Computed values

At the GGA-PBEsol level, hcp Mg [P63/mmc] (at 4 GPa) shows a density of electronic states g(E) within roughly 0.2 eV on either side of the Fermi level of 0.383 states/eV per atom, a Fermi-surface average of vF of 9.763 10⁵ m/s, a free-carrier plasma energy averaged over all directions of 7.666 eV, an intraband plasma frequency ωp (E ∥ ab) of 7.515 eV, an intraband plasma frequency ωp (E ∥ c) of 7.960 eV and a directionally averaged resistivity–mean free path product of 9.520 10⁻¹⁶ Ω m².
At the r²SCAN level, TiOs [Pm-3m] (with the lattice vectors of HfOs) shows a λep of 0.087 and an electron MFP at 300 K of 42.26 nm.